Simulation summary

* tetragonal LiMnVO4 (P4122, no. 91), temperature: 300, grain: 50, mass of: Li, mass: 1.0: Boltzmann equation in the hybrid HSE06, with Li's mass set to 1 (remark: without scattering by spins) lattice thermal conductivity along the b axis at room temperature from the Boltzmann transport equation in HSE06 with the atomic mass of one element changed 2.98 W/(m·K), c-axis lattice thermal conductivity κl at room temperature from Boltzmann transport with the HSE06 hybrid functional and a modified mass for one element 3.25 W/(m·K), direction-averaged κL (50 nm grains, 300 K, HSE06 phonon BTE, one element's mass modified) 2.19 W/(m·K)
* tetragonal Nd2SnTe (I41/amd, no. 141), temperature: 300, mass of: Nd, mass: 60.0: Boltzmann equation in the hybrid HSE06, with Nd's mass set to 60 (remark: without scattering by electrons; metallic, and in good metals electrons carry most of the heat; the lattice part leaves out scattering by electrons, so may be too high) lattice thermal conductivity along the b axis at room temperature from the Boltzmann transport equation in HSE06 with the atomic mass of one element changed 20.92 W/(m·K), c-axis lattice thermal conductivity κl at room temperature from Boltzmann transport with the HSE06 hybrid functional and a modified mass for one element 15.64 W/(m·K)